Relaxed structures from a DFT study of interstitial Ni at the threading screw (c-type) dislocation in AlN (P63mc)

They can include metastable forms and reference structures, such as a clean host or a free molecule. Learned potentials proposed many of the starting structures, and made any amorphous part.

The defect in the perfect supercell (Al336N336Ni, charge -1, net moment 1 μB), relaxed in r2SCAN:
673
Lattice="17.088 -18.8346 0 20.1949 18.8346 0 0 0 9.9566" pbc="T T T"
Al 16.995 -17.095 0.055
Al 18.641 -14.244 0.055
Al 3.199 1.74 0.055
N 17.055 -17.06 1.922
N 15.498 -14.33 1.895
N 18.641 -14.313 1.922
N 21.784 -14.33 1.895
N 10.867 -11.657 1.885
N 13.969 -11.648 1.884
N 17.076 -11.643 1.871
N 20.206 -11.643 1.872
N 23.313 -11.648 1.884
N 9.318 -8.97 1.886
N 12.422 -8.964 1.885
N 15.528 -8.959 1.883
N 18.641 -8.96 1.882
N 21.754 -8.958 1.883
N 24.86 -8.963 1.885
N 7.768 -6.283 1.885
N 10.873 -6.277 1.885
N 13.979 -6.273 1.885
N 17.087 -6.272 1.885
N 20.196 -6.272 1.885
N 23.304 -6.272 1.885
N 26.41 -6.276 1.886
N 29.515 -6.28 1.886
N 6.218 -3.598 1.883
N 9.323 -3.59 1.884
N 12.428 -3.586 1.885
N 15.535 -3.585 1.886
N 18.642 -3.584 1.886
N 21.749 -3.584 1.886
N 24.855 -3.585 1.886
N 27.96 -3.588 1.886
N 31.065 -3.591 1.885
N 1.553 -0.939 1.895
N 4.668 -0.915 1.871
N 7.774 -0.901 1.882
N 10.878 -0.897 1.885
N 13.983 -0.896 1.886
N 17.089 -0.895 1.887
N 20.195 -0.895 1.887
N 23.3 -0.895 1.887
N 26.406 -0.896 1.886
N 29.51 -0.898 1.885
N 32.615 -0.902 1.882
N 35.72 -0.916 1.872
N 3.139 1.774 1.923
N 6.233 1.795 1.871
N 9.332 1.795 1.883
N 12.434 1.794 1.885
N 15.537 1.795 1.887
N 18.642 1.795 1.887
N 21.747 1.794 1.887
N 24.852 1.794 1.887
N 27.955 1.794 1.886
N 31.056 1.794 1.883
N 34.155 1.795 1.872
N 7.783 4.488 1.884
N 10.882 4.486 1.885
N 13.985 4.485 1.886
N 17.089 4.484 1.887
N 20.194 4.484 1.887
N 23.299 4.484 1.887
N 26.404 4.484 1.886
N 29.506 4.485 1.885
N 32.606 4.487 1.884
N 9.327 7.179 1.885
N 12.431 7.175 1.886
N 15.536 7.173 1.887
N 18.641 7.173 1.887
N 21.747 7.173 1.887
N 24.853 7.173 1.887
N 27.958 7.174 1.886
N 10.876 9.867 1.886
N 13.981 9.863 1.886
N 17.087 9.861 1.887
N 20.194 9.861 1.887
N 23.301 9.861 1.886
N 26.408 9.862 1.886
N 18.638 12.547 1.885
N 21.747 12.548 1.886
N 24.856 12.548 1.885
N 15.532 12.55 1.886
N 17.082 15.236 1.883
N 20.19 15.23 1.884
N 23.305 15.231 1.884
Al 17.07 -15.237 2.442
Al 20.212 -15.237 2.442
Al 1.553 0.876 2.442
Al 13.969 -15.247 2.477
Al 12.425 -12.556 2.474
Al 15.527 -12.547 2.477
Al 18.641 -12.518 2.472
Al 21.755 -12.547 2.477
Al 10.873 -9.866 2.475
Al 13.977 -9.861 2.474
Al 17.084 -9.858 2.47
Al 20.198 -9.858 2.47
Al 23.305 -9.861 2.475
Al 26.409 -9.865 2.475
Al 9.321 -7.177 2.475
Al 12.426 -7.173 2.475
Al 15.533 -7.171 2.474
Al 18.641 -7.171 2.473
Al 21.75 -7.17 2.474
Al 24.856 -7.173 2.475
Al 27.961 -7.175 2.476
Al 4.662 -4.491 2.474
Al 7.769 -4.488 2.474
Al 10.875 -4.484 2.475
Al 13.981 -4.482 2.475
Al 17.088 -4.482 2.475
Al 20.195 -4.482 2.475
Al 23.302 -4.482 2.476
Al 26.408 -4.484 2.476
Al 29.514 -4.486 2.475
Al 3.111 -1.805 2.477
Al 6.218 -1.801 2.47
Al 9.323 -1.795 2.473
Al 12.429 -1.793 2.475
Al 15.535 -1.793 2.476
Al 18.641 -1.793 2.476
Al 21.748 -1.793 2.476
Al 24.854 -1.793 2.476
Al 27.96 -1.794 2.475
Al 31.066 -1.796 2.474
Al 34.17 -1.802 2.47
Al 4.693 0.877 2.473
Al 7.775 0.896 2.47
Al 10.878 0.897 2.474
Al 13.983 0.897 2.476
Al 17.089 0.897 2.476
Al 20.195 0.897 2.477
Al 23.3 0.897 2.476
Al 26.406 0.897 2.476
Al 29.51 0.896 2.474
Al 32.613 0.896 2.47
Al 35.695 0.877 2.472
Al 6.225 3.588 2.477
Al 9.326 3.588 2.475
Al 12.43 3.588 2.476
Al 15.536 3.588 2.476
Al 18.642 3.588 2.477
Al 21.747 3.588 2.477
Al 24.853 3.588 2.476
Al 27.959 3.587 2.476
Al 31.063 3.588 2.475
Al 7.769 6.28 2.474
Al 10.875 6.278 2.475
Al 13.981 6.278 2.476
Al 17.088 6.278 2.477
Al 20.194 6.278 2.477
Al 23.301 6.278 2.476
Al 26.407 6.278 2.476
Al 29.514 6.278 2.475
Al 12.427 8.968 2.476
Al 15.534 8.967 2.476
Al 18.641 8.967 2.476
Al 21.748 8.968 2.476
Al 24.855 8.967 2.476
Al 27.962 8.967 2.475
Al 13.979 11.657 2.476
Al 17.086 11.656 2.476
Al 20.194 11.657 2.475
Al 23.301 11.657 2.475
Al 26.409 11.656 2.475
Al 15.531 14.346 2.474
Al 18.638 14.344 2.475
Al 21.748 14.346 2.474
Al 20.189 17.029 2.477
N 17.079 -15.243 4.331
N 20.203 -15.242 4.331
N 18.641 -12.509 4.345
N 1.553 0.887 4.331
N 4.701 0.873 4.345
N 35.687 0.872 4.345
N 13.972 -15.251 4.374
N 12.424 -12.556 4.373
N 15.533 -12.548 4.374
N 21.749 -12.548 4.374
N 10.872 -9.866 4.374
N 13.978 -9.861 4.374
N 17.084 -9.851 4.369
N 20.199 -9.85 4.369
N 23.304 -9.86 4.374
N 26.41 -9.865 4.375
N 9.322 -7.178 4.375
N 12.427 -7.173 4.374
N 15.533 -7.167 4.373
N 18.642 -7.166 4.373
N 21.75 -7.167 4.373
N 24.856 -7.172 4.375
N 27.961 -7.176 4.375
N 4.662 -4.491 4.374
N 7.772 -4.491 4.373
N 10.877 -4.485 4.374
N 13.982 -4.481 4.374
N 17.088 -4.479 4.375
N 20.195 -4.479 4.375
N 23.302 -4.48 4.375
N 26.407 -4.484 4.375
N 29.512 -4.487 4.375
N 3.113 -1.8 4.374
N 6.224 -1.805 4.369
N 9.328 -1.797 4.373
N 12.431 -1.793 4.374
N 15.536 -1.792 4.375
N 18.642 -1.791 4.375
N 21.748 -1.791 4.376
N 24.853 -1.792 4.375
N 27.957 -1.795 4.375
N 31.061 -1.798 4.373
N 34.164 -1.806 4.369
N 7.782 0.893 4.369
N 10.882 0.896 4.373
N 13.985 0.897 4.375
N 17.09 0.898 4.376
N 20.195 0.898 4.376
N 23.299 0.898 4.376
N 26.404 0.897 4.375
N 29.506 0.895 4.374
N 32.606 0.892 4.369
N 6.222 3.584 4.374
N 9.327 3.588 4.374
N 12.431 3.588 4.375
N 15.536 3.588 4.376
N 18.642 3.588 4.376
N 21.747 3.587 4.376
N 24.852 3.587 4.376
N 27.957 3.587 4.375
N 31.062 3.587 4.374
N 7.77 6.28 4.373
N 10.876 6.279 4.375
N 13.982 6.278 4.376
N 17.088 6.277 4.376
N 20.194 6.277 4.376
N 23.3 6.277 4.376
N 26.406 6.277 4.376
N 29.512 6.278 4.375
N 12.428 8.968 4.375
N 15.534 8.967 4.376
N 18.641 8.966 4.376
N 21.747 8.966 4.376
N 24.854 8.967 4.376
N 27.961 8.967 4.375
N 13.978 11.656 4.375
N 17.086 11.655 4.375
N 20.194 11.655 4.375
N 23.301 11.656 4.375
N 26.409 11.656 4.375
N 15.528 14.343 4.373
N 18.638 14.344 4.374
N 21.748 14.346 4.373
N 20.187 17.035 4.374
Al 17.068 -17.053 4.89
Al 18.641 -14.328 4.89
Al 3.126 1.782 4.89
Al 15.544 -14.357 4.961
Al 21.738 -14.356 4.961
Al 10.875 -11.661 4.964
Al 13.982 -11.661 4.964
Al 17.087 -11.65 4.962
Al 20.195 -11.65 4.962
Al 23.3 -11.66 4.965
Al 9.321 -8.971 4.964
Al 12.427 -8.969 4.964
Al 15.532 -8.964 4.962
Al 18.641 -8.965 4.96
Al 21.75 -8.964 4.962
Al 24.855 -8.968 4.964
Al 7.768 -6.281 4.964
Al 10.874 -6.279 4.964
Al 13.98 -6.276 4.963
Al 17.087 -6.276 4.963
Al 20.195 -6.275 4.963
Al 23.303 -6.275 4.964
Al 26.408 -6.278 4.965
Al 29.514 -6.28 4.965
Al 6.216 -3.592 4.962
Al 9.322 -3.589 4.963
Al 12.428 -3.587 4.964
Al 15.534 -3.586 4.964
Al 18.641 -3.586 4.964
Al 21.748 -3.586 4.965
Al 24.855 -3.586 4.965
Al 27.961 -3.588 4.964
Al 31.067 -3.59 4.963
Al 1.553 -0.886 4.961
Al 4.667 -0.903 4.962
Al 7.77 -0.899 4.96
Al 10.876 -0.897 4.963
Al 13.982 -0.896 4.964
Al 17.088 -0.896 4.965
Al 20.195 -0.896 4.965
Al 23.301 -0.896 4.965
Al 26.407 -0.896 4.965
Al 29.513 -0.898 4.963
Al 32.618 -0.899 4.96
Al 35.721 -0.903 4.962
Al 6.222 1.79 4.962
Al 9.325 1.793 4.962
Al 12.43 1.794 4.964
Al 15.536 1.794 4.965
Al 18.642 1.794 4.966
Al 21.747 1.794 4.966
Al 24.853 1.794 4.965
Al 27.959 1.794 4.964
Al 31.063 1.793 4.962
Al 34.167 1.789 4.962
Al 7.765 4.483 4.965
Al 10.875 4.484 4.964
Al 13.982 4.484 4.965
Al 17.088 4.484 4.966
Al 20.195 4.485 4.966
Al 23.301 4.485 4.966
Al 26.407 4.484 4.965
Al 29.514 4.484 4.964
Al 32.623 4.483 4.965
Al 9.319 7.174 4.964
Al 12.427 7.174 4.965
Al 15.534 7.174 4.965
Al 18.641 7.175 4.966
Al 21.748 7.175 4.966
Al 24.854 7.175 4.965
Al 27.962 7.174 4.965
Al 10.873 9.865 4.965
Al 13.98 9.864 4.965
Al 17.087 9.864 4.965
Al 20.194 9.865 4.965
Al 23.301 9.865 4.965
Al 26.408 9.864 4.965
Al 15.532 12.553 4.964
Al 18.641 12.555 4.964
Al 21.748 12.557 4.964
Al 24.855 12.555 4.964
Al 17.084 15.242 4.962
Al 20.194 15.248 4.965
Al 23.302 15.248 4.965
N 17.004 -17.09 6.74
N 18.641 -14.254 6.74
N 3.19 1.745 6.74
N 15.549 -14.359 6.856
N 21.733 -14.359 6.855
N 10.87 -11.659 6.863
N 13.978 -11.658 6.862
N 23.305 -11.657 6.862
N 17.077 -11.634 6.86
N 20.205 -11.634 6.86
N 9.319 -8.971 6.864
N 12.425 -8.967 6.863
N 15.528 -8.957 6.861
N 18.641 -8.957 6.86
N 21.754 -8.957 6.861
N 24.858 -8.966 6.863
N 7.769 -6.284 6.863
N 10.874 -6.279 6.863
N 13.978 -6.273 6.863
N 17.087 -6.272 6.863
N 20.196 -6.271 6.863
N 23.305 -6.272 6.864
N 26.409 -6.277 6.864
N 29.514 -6.28 6.864
N 6.22 -3.599 6.861
N 9.324 -3.591 6.863
N 12.429 -3.586 6.863
N 15.535 -3.584 6.864
N 18.642 -3.584 6.864
N 21.749 -3.584 6.864
N 24.855 -3.585 6.864
N 27.96 -3.588 6.864
N 31.064 -3.592 6.863
N 1.553 -0.881 6.856
N 4.677 -0.919 6.86
N 7.776 -0.902 6.86
N 10.879 -0.897 6.863
N 13.984 -0.896 6.864
N 17.089 -0.895 6.865
N 20.195 -0.895 6.865
N 23.3 -0.895 6.865
N 26.405 -0.896 6.864
N 29.509 -0.899 6.863
N 32.612 -0.903 6.86
N 35.712 -0.92 6.86
N 6.241 1.79 6.86
N 9.334 1.794 6.861
N 12.434 1.794 6.864
N 15.537 1.795 6.865
N 18.642 1.795 6.865
N 21.747 1.795 6.865
N 24.852 1.794 6.865
N 27.955 1.794 6.864
N 31.055 1.793 6.861
N 34.148 1.789 6.86
N 7.77 4.486 6.862
N 10.878 4.485 6.863
N 13.984 4.485 6.865
N 17.089 4.484 6.865
N 20.194 4.484 6.865
N 23.3 4.484 6.865
N 26.405 4.484 6.865
N 29.51 4.485 6.863
N 32.619 4.485 6.862
N 9.324 7.177 6.863
N 12.43 7.175 6.864
N 15.535 7.174 6.865
N 18.641 7.173 6.865
N 21.747 7.173 6.865
N 24.853 7.173 6.865
N 27.959 7.174 6.864
N 10.875 9.866 6.864
N 13.981 9.863 6.864
N 17.087 9.862 6.865
N 20.194 9.862 6.865
N 23.301 9.862 6.864
N 26.407 9.863 6.864
N 15.531 12.55 6.864
N 18.64 12.551 6.864
N 21.747 12.551 6.864
N 24.855 12.551 6.863
N 17.08 15.235 6.861
N 20.194 15.242 6.862
N 23.301 15.243 6.862
Al 17.166 -15.293 7.424
Al 20.116 -15.292 7.424
Al 13.996 -15.248 7.445
Al 15.542 -12.57 7.445
Al 21.74 -12.57 7.445
Al 18.641 -12.539 7.421
Al 17.084 -9.855 7.449
Al 20.198 -9.854 7.449
Al 3.098 -1.781 7.445
Al 6.221 -1.803 7.449
Al 34.168 -1.804 7.45
Al 4.675 0.888 7.421
Al 7.778 0.895 7.449
Al 32.61 0.894 7.45
Al 35.713 0.887 7.421
Al 1.553 0.987 7.424
Al 6.198 3.587 7.445
Al 20.202 17.053 7.445
Al 12.429 -12.558 7.451
Al 10.874 -9.867 7.452
Al 13.982 -9.867 7.45
Al 23.301 -9.867 7.45
Al 26.408 -9.866 7.453
Al 9.322 -7.178 7.453
Al 12.428 -7.175 7.452
Al 15.532 -7.17 7.452
Al 18.641 -7.17 7.452
Al 21.75 -7.17 7.452
Al 24.855 -7.175 7.453
Al 27.961 -7.176 7.454
Al 4.659 -4.484 7.45
Al 7.77 -4.489 7.452
Al 10.875 -4.486 7.453
Al 13.981 -4.482 7.453
Al 17.088 -4.482 7.453
Al 20.195 -4.482 7.453
Al 23.302 -4.482 7.454
Al 26.408 -4.484 7.454
Al 29.513 -4.486 7.453
Al 9.324 -1.796 7.451
Al 12.429 -1.794 7.453
Al 15.535 -1.793 7.454
Al 18.641 -1.792 7.454
Al 21.748 -1.792 7.454
Al 24.854 -1.793 7.454
Al 27.959 -1.794 7.453
Al 31.064 -1.797 7.452
Al 10.879 0.897 7.452
Al 13.983 0.897 7.454
Al 17.089 0.898 7.455
Al 20.195 0.898 7.455
Al 23.3 0.898 7.455
Al 26.405 0.897 7.454
Al 29.509 0.896 7.452
Al 9.319 3.587 7.451
Al 12.428 3.588 7.453
Al 15.535 3.588 7.454
Al 18.641 3.588 7.455
Al 21.748 3.588 7.455
Al 24.854 3.588 7.454
Al 27.96 3.588 7.453
Al 31.07 3.587 7.451
Al 7.765 6.277 7.451
Al 10.873 6.278 7.453
Al 13.981 6.278 7.454
Al 17.088 6.278 7.455
Al 20.194 6.278 7.455
Al 23.301 6.278 7.455
Al 26.408 6.278 7.454
Al 29.515 6.277 7.453
Al 12.427 8.968 7.454
Al 15.534 8.968 7.454
Al 18.641 8.968 7.454
Al 21.748 8.968 7.454
Al 24.855 8.968 7.454
Al 27.962 8.968 7.453
Al 13.979 11.657 7.454
Al 17.087 11.658 7.453
Al 20.194 11.659 7.453
Al 23.301 11.659 7.453
Al 26.408 11.658 7.453
Al 15.531 14.345 7.452
Al 18.641 14.35 7.451
Al 21.748 14.352 7.451
Ni 18.641 -16.145 8.982
N 13.947 -15.242 9.346
N 15.512 -12.531 9.346
N 18.641 -12.505 9.335
N 21.77 -12.53 9.346
N 17.082 -9.844 9.348
N 20.2 -9.844 9.348
N 3.118 -1.827 9.347
N 6.229 -1.81 9.348
N 34.159 -1.81 9.349
N 4.705 0.871 9.335
N 7.789 0.891 9.348
N 32.6 0.89 9.349
N 35.684 0.87 9.335
N 6.247 3.593 9.346
N 20.182 17.008 9.347
N 16.984 -15.188 9.423
N 20.297 -15.188 9.423
N 12.416 -12.551 9.352
N 10.871 -9.864 9.352
N 13.974 -9.853 9.35
N 23.309 -9.852 9.35
N 26.412 -9.862 9.353
N 9.322 -7.177 9.353
N 12.426 -7.17 9.352
N 15.532 -7.165 9.351
N 18.642 -7.164 9.351
N 21.751 -7.164 9.352
N 24.857 -7.169 9.353
N 27.961 -7.175 9.353
N 4.668 -4.499 9.35
N 7.774 -4.492 9.352
N 10.877 -4.485 9.352
N 13.982 -4.48 9.353
N 17.088 -4.479 9.353
N 20.195 -4.478 9.353
N 23.302 -4.479 9.353
N 26.407 -4.483 9.353
N 29.511 -4.487 9.353
N 9.329 -1.798 9.351
N 12.432 -1.793 9.353
N 15.537 -1.791 9.353
N 18.642 -1.791 9.354
N 21.748 -1.791 9.354
N 24.853 -1.792 9.354
N 27.957 -1.795 9.353
N 31.059 -1.799 9.351
N 1.552 0.777 9.423
N 10.885 0.895 9.352
N 13.986 0.897 9.353
N 17.09 0.898 9.354
N 20.195 0.898 9.354
N 23.299 0.898 9.354
N 26.403 0.897 9.354
N 29.504 0.894 9.352
N 9.336 3.587 9.351
N 12.435 3.587 9.353
N 15.537 3.587 9.354
N 18.642 3.587 9.354
N 21.747 3.587 9.354
N 24.851 3.587 9.354
N 27.954 3.587 9.353
N 31.052 3.586 9.351
N 7.778 6.285 9.352
N 10.879 6.279 9.353
N 13.983 6.278 9.354
N 17.088 6.277 9.354
N 20.194 6.277 9.354
N 23.3 6.277 9.354
N 26.405 6.277 9.354
N 29.509 6.279 9.353
N 12.428 8.968 9.354
N 15.534 8.966 9.354
N 18.64 8.965 9.354
N 21.747 8.965 9.354
N 24.854 8.966 9.354
N 27.961 8.967 9.353
N 13.978 11.656 9.353
N 17.084 11.653 9.353
N 20.193 11.652 9.353
N 23.302 11.653 9.353
N 26.411 11.653 9.352
N 15.526 14.341 9.352
N 18.633 14.335 9.351
N 21.747 14.336 9.352
Al 10.869 -11.658 9.942
Al 13.97 -11.647 9.939
Al 17.072 -11.643 9.928
Al 20.21 -11.643 9.928
Al 23.312 -11.647 9.939
Al 9.32 -8.97 9.942
Al 12.424 -8.964 9.941
Al 15.529 -8.96 9.94
Al 18.641 -8.963 9.938
Al 21.753 -8.96 9.94
Al 24.859 -8.964 9.942
Al 7.768 -6.282 9.942
Al 10.873 -6.278 9.942
Al 13.979 -6.274 9.942
Al 17.087 -6.274 9.941
Al 20.195 -6.274 9.941
Al 23.303 -6.274 9.942
Al 26.409 -6.276 9.943
Al 29.515 -6.279 9.943
Al 6.218 -3.596 9.94
Al 9.322 -3.589 9.941
Al 12.428 -3.587 9.942
Al 15.534 -3.586 9.942
Al 18.641 -3.585 9.943
Al 21.748 -3.585 9.943
Al 24.855 -3.586 9.943
Al 27.961 -3.588 9.943
Al 31.066 -3.59 9.941
Al 4.666 -0.919 9.928
Al 7.772 -0.9 9.938
Al 10.877 -0.897 9.941
Al 13.982 -0.896 9.943
Al 17.088 -0.896 9.943
Al 20.195 -0.896 9.944
Al 23.301 -0.896 9.944
Al 26.407 -0.896 9.943
Al 29.512 -0.898 9.941
Al 32.617 -0.9 9.939
Al 35.722 -0.919 9.928
Al 6.235 1.799 9.928
Al 9.33 1.794 9.94
Al 12.432 1.794 9.942
Al 15.536 1.794 9.943
Al 18.642 1.794 9.944
Al 21.747 1.794 9.944
Al 24.853 1.794 9.944
Al 27.957 1.794 9.942
Al 31.059 1.793 9.94
Al 34.154 1.798 9.928
Al 7.783 4.487 9.939
Al 10.88 4.485 9.942
Al 13.983 4.484 9.943
Al 17.089 4.484 9.944
Al 20.194 4.484 9.944
Al 23.3 4.484 9.944
Al 26.405 4.484 9.943
Al 29.509 4.485 9.942
Al 32.606 4.487 9.939
Al 9.325 7.177 9.942
Al 12.429 7.175 9.943
Al 15.535 7.174 9.944
Al 18.641 7.174 9.944
Al 21.748 7.174 9.944
Al 24.854 7.174 9.944
Al 27.96 7.174 9.943
Al 10.875 9.866 9.943
Al 13.98 9.864 9.943
Al 17.087 9.863 9.943
Al 20.194 9.863 9.943
Al 23.301 9.863 9.943
Al 26.409 9.863 9.943
Al 18.638 12.55 9.942
Al 24.857 12.55 9.942
Al 15.532 12.552 9.942
Al 21.748 12.55 9.942
Al 17.082 15.238 9.94
Al 20.189 15.231 9.939
Al 23.307 15.231 9.939
Al 15.486 -14.323 9.952
Al 21.796 -14.323 9.952
Al 1.553 -0.953 9.952
